Simulation summary

PBEsol on r2SCAN geometries predicts that Ta_Zr substitutional defect in amorphous Zr41Si11N48 (sample mean, one value per site) (remark: not checked against measurements; a learned potential made the glass) has an E_sub (vs. bulk Ta and bulk Zr) of 0.97 eV.
rev-vdW-DF2 gives the reaction CH3CH2OH* → CH3CHOH* + H* on Ir(111) precovered with 1.9 hfac per nm² (1.61 nm² cell, hfac: hexafluoroacetylacetonate) (remark: this method missed its lab check on clean surfaces' barriers; the barrier may be too high, as the path starts above the reactants' lowest state; the clean surface's cell may differ in width) a difference in gas-referenced transition-state energy between the covered and clean surfaces (covered − clean) of 0.05 eV.
ωB97M-V//ωB97X-D3(BJ) gives the gas-phase protolysis Cu(hfac)(cod) + HI → Cu(cod)I + Hhfac (Hhfac: hexafluoroacetylacetone (enol), cod: 1,5-cyclooctadiene, hfac: hexafluoroacetylacetonate) an Eckart transmission coefficient for the highest-energy transition state at 100 °C of 1, an Eckart transmission coefficient for the highest-energy transition state at 200 °C of 1, an Eckart transmission coefficient for the highest-energy transition state at 300 °C of 1 and an Eckart transmission coefficient for the highest-energy transition state at 400 °C of 1.
DD-r2SCAN gives the gallium-carbon pair (Ga_i–C_O) in monoclinic gallium oxide (ground-state configuration in each charge state) (remark: not checked against measurements) a relaxation volume (charge state +3, electron reservoir at the VBM) of 20.6 Å3, a relaxation volume for q = +3, EF at the CBM of 42.1 Å3, a linear strain dependence of the formation energy under in-plane biaxial tension on (001), defect charge +3, Fermi level pinned at the valence band edge of -450 meV/% and a formation energy change per unit tensile strain under [100] uniaxial stress, q = +3, EF at the valence band maximum of -162 meV/%.
r²SCAN gives solute Pt atoms in ditungsten carbide (P-31m, no. 162) (chemical potentials bounded by the elemental phases or spontaneous vacancy formation, competing compounds not considered) (remark: not checked against measurements) an equilibrium interstitial diffusion activation energy Q in the W-rich limit, measured from its lowest-energy site of 4.82 eV and an equilibrium interstitial diffusion activation energy Q in the C-rich limit, measured from its lowest-energy site of 4.86 eV.
r²SCAN gives an O atom (bonded to 3 In; 2.81 Å from the defect) at an O vacancy (charge +2; the missing O was bonded to 4 In; nearest metals In at 2.2 Å, In at 2.4 Å, In at 2.6 Å, Ga at 2.7 Å and In at 2.8 Å) in non-crystalline In–Ga–Zn oxide with [In]:[Ga]:[Zn] = 2:3:1 (remark: such values missed their lab check; a learned potential made the glass) a ¹⁷O quadrupole coupling constant (C_Q) of 5.58 MHz and an EFG asymmetry parameter η of 0.13.
HSE06 gives an O atom (bonded to 2 Hf at 2.07 to 2.32 Å and 2 Zr at 2.10 to 2.28 Å; 2.5 Å from the defect's centre; 5.4 Å into the orthorhombic Hf0.5Zr0.5O2 from the interface) at an O vacancy (charge 0; 4.5 Å into the orthorhombic Hf0.5Zr0.5O2 from the interface) in a stack of amorphous SiO2 with an orthorhombic Hf0.5Zr0.5O2(100) overlayer (remark: one small model of the interface; the alloy is an ordered stand-in) an oxygen partial atomic charge (IAO scheme, ground state) of -0.77 e.
RPBE//rev-vdW-DF2 predicts that adsorbed NiCl2 reacting with adsorbed H to give adsorbed NiCl plus adsorbed HCl on the Si-terminated (111) surface of NiSi2 precovered with 7.8 H per nm² (periodic surface cell of 1.15 square nanometres) (remark: this method puts whole depositions too far uphill; the layer rearranges into a higher form than its reference, and a lower one may exist; it may split as it lands; an adsorbed state may be short-lived) has a reaction energy relative to isolated adsorbed species, without coadsorbate interactions of 0.07 eV.